Calculated properties

Within DFT (r2SCAN), Pt₈CuAg in P4/m is found to have a volume of 15.1 Å³/atom.
Within DFT (r2SCAN), K₂CuAuC₄ in P4/mmm is found to have a volume of 22.9 Å³/atom.
Within GW (G₀W₀@HSE06), BaCu₂TiS₄ in I222 (at a pressure of 4.5 GPa) is found to have a theoretical smallest direct gap of 1.492 eV.
NbMoCo₁₀ in R3̄ was studied in SevenNet-l3i5 (machine-learned potential), where its volume equals 11.7 Å³/atom.
Within SCAN, rhombohedral perovskite LAO (+4.5% shear, axes [0001] and [112̄0]) is found to have a hole mass (harmonic mean over directions) of 1.448 m_e, a median energy of the optical transitions of 9.738 eV, an energy relative to the unstrained cell of 7.212 meV/atom and a shear stress of 5.087 GPa.
Experimentally, unstrained La2Sn2O7 (cubic, Fd-3m) has an optical gap of 3.93 eV (hydrothermal powder, 13 nm crystallites, from absorption edge, UV-vis diffuse reflectance). Within hybrid DFT (HSE06), pyrochlore lanthanum stannate (+2.25% shear, axes [001] and [110]) is found to have a theoretical smallest direct gap of 4.481 eV, an energy relative to the unstrained cell of 2.020 meV/atom and a shear stress of 2.059 GPa.
Within hybrid DFT (HSE06), orthorhombic barium metasilicate (biaxially strained by -1.2% in the (001) plane) is found to have a theoretical smallest direct gap of 6.602 eV and a median energy of the optical transitions of 13.27 eV.
Mg3Al2O6 in R3m was studied in vdW-DF-cx (remark: doubtful: it includes the strain energy of another functional's geometry), where its formation energy equals -2.92 eV/atom.
Au2CuSn in Fm-3m was studied in DFT (PBEsol), where its volume equals 17.4 Å³/atom.
Within DFT (LDA), L10 TiRh (remark: doubtful: the average over energy may be far from the value at the Fermi level itself, and can even change the other way) is found to have a density of states within about 0.2 eV of the Fermi level of 1.226 states/eV per atom.
Within DFT (PBEsol), lanthanum lutetium oxide in Pnma (biaxially strained by -3.6% in the (100) plane) is found to have a hole mass (harmonic mean over directions) of 1.084 m_e, an energy relative to the unstrained cell of 31.61 meV/atom and a mean in-plane stress, positive in tension of -9.764 GPa.
Within DFT (r2SCAN), NbNiSi₃ in Cmmm (+1.6% [001] uniaxial strain) is found to have a volume of 14.4 Å³/atom.
FeAlSi2 in Cmcm was studied in PET-OMat-S (machine-learned potential), where its bulk modulus equals 150 GPa.
Within DFT (LDA), Na₂AlH₅ in P4/mmm is found to have a hole mass (harmonic mean over directions) of 0.814 m_e.
Within LAK, CaTiIrAl in P4/nmm (remark: doubtful: the average over energy may be far from the value at the Fermi level itself, and can even change the other way) is found to have a density of states within about 0.2 eV of the Fermi level of 0.157 states/eV per atom.
strontium metavanadate in P3̄1m was studied in hybrid DFT (HSE06), where its theoretical band gap equals 3.02 eV.